Calculated properties

Within DFT (r2SCAN), the (101) surface of Nb3Mo in P4/mmm is found to have a work function of 4.0 eV.